Relaxed structures from a DFT study of the gas-phase protolysis InCl3 + (CH3)2NNH2 → In(CH3N(CH3)NH)Cl2 + HCl

They can include metastable forms and fragments. Learned potentials proposed many of the starting structures.

A free molecule (2 C, 2 Cl, 7 H, 1 In and 2 N atoms, singlet), relaxed in ωB97X-D3(BJ):
14
pbc="F F F"
In 1.395 1.595 0.001
C 0.114 -1.553 0.556
H 1.019 -1.394 -0.073
H 0.432 -1.728 1.592
H -0.407 -2.447 0.183
N -0.783 -0.413 0.514
C -1.314 -0.179 -0.817
H -2.03 0.655 -0.791
H -1.833 -1.077 -1.184
H -0.501 0.076 -1.54
N -0.118 0.715 1.025
H -0.783 1.362 1.429
Cl 1.959 3.751 0.619
Cl 2.848 0.638 -1.513

The reactants' complex (2 C, 3 Cl, 8 H, 1 In and 2 N atoms, singlet), relaxed in ωB97X-D3(BJ):
16
pbc="F F F"
In 1.576 0.61 0.977
Cl 1.928 -1.291 2.276
Cl 0.738 2.517 1.994
Cl 3.028 0.848 -0.828
C -0.62 0.843 -1.172
H -0.917 1.761 -0.647
H -1.461 0.441 -1.758
H 0.223 1.069 -1.838
N -0.191 -0.15 -0.171
C -1.297 -0.48 0.744
H -1.596 0.434 1.274
H -2.143 -0.892 0.173
H -0.948 -1.22 1.478
N 0.172 -1.363 -0.88
H 0.981 -1.121 -1.452
H 0.527 -2.005 -0.171
